DFT results

DFT (r2SCAN) predicts that C2GeSbZr4 in P-6m2 has a mean Bader basin volume (Zr) of 13.7 Å³, a mean Bader basin volume (Ge) of 25.0 Å³, a mean Bader basin volume (C) of 15.1 Å³ and a mean Bader basin volume (Sb) of 28.1 Å³. r2SCAN+rVV10 predicts that Bi2SbSc3 in Immm has a mean Bader basin volume (Sc) of 12.5 Å³, a mean Bader basin volume (Bi) of 40.2 Å³ and a mean Bader basin volume (Sb) of 39.4 Å³.